Calculated properties

Q: What does r²SCAN with HSE06's shift give for amorphous germanium-antimony-selenium (7 at.% Ge, 24 at.% Sb and 69 at.% Se) (remark: a learned potential made the glass; this method failed a lab check: Tauc gap, between like materials)?
A: The computed Tauc gap is 1.285 eV.

Q: What does r²SCAN+D3 give for amorphous germanium-tellurium-sulfur (23 at.% Ge, 32.3 at.% Te and 44.7 at.% S) (remark: a learned potential made the glass)?
A: The computed band gap excluding tail states is 1.438 eV.

Task: estimate the r²SCAN+rVV10 result for amorphous Ta52Ba19La17Ge12 oxide (remark: a learned potential made the glass; this method failed its lab check; its conductivities tend to be low).
Answer: vibrational thermal conductivity at 600 K in the Allen–Feldman model 0.679 W/(m K)

Q: What does r²SCAN+rVV10 give for amorphous Ta-doped HfO₂ (21 cation % Ta) (remark: a learned potential made the glass)?
A: The harmonic lattice specific heat CV at 500 K is 0.324 J/(g K) and the harmonic lattice specific heat CV at 600 K is 0.335 J/(g K).

Task: estimate the r2SCAN result for amorphous germanium-arsenic-tellurium-selenium (9 at.% Ge, 16 at.% As, 29 at.% Te and 46 at.% Se) (remark: a learned potential made the glass).
Answer: static relative permittivity 14.921

Task: estimate the r²SCAN+rVV10 result for amorphous Si₀.₃₅₁C₀.₆₄₉:H (6 at.% H, mass density 2.788 g cm⁻³) (remark: a learned potential made the glass).
Answer: harmonic lattice specific heat CV at 500 K 1.09 J/(g K) and harmonic lattice specific heat CV at 600 K 1.18 J/(g K)

Q: What does r²SCAN+rVV10 give for amorphous Ge44As8Se24Te24 (remark: a learned potential made the glass)?
A: The dens. is 5.07 g/cm^3.

Task: estimate the r²SCAN with HSE06's shift result for amorphous germanium-arsenic-selenium (35 at.% Ge, 28 at.% As and 37 at.% Se) (remark: a learned potential made the glass; this method failed a lab check: Tauc gap, between like materials).
Answer: computed Tauc gap 0.876 eV